First-principles data

We ran r²SCAN+rVV10 on a surface O atom (bonded to 2 Al, and to Si of the adsorbate; 0.4 Å above the adsorbate-free surface's top heavy atom) beside reacted SiHMe3 (split into C2H7Si (on Al and O) and CH3 (on Al)) on bare α-Al2O3(0001) (coverage 0.73 per nm²) (remark: other products may be lower) and found that its min. O-Al bond distance is 1.93 Å, its largest bond length d(O–Al) is 1.99 Å and its O–Si(ads) bond length is 1.68 Å.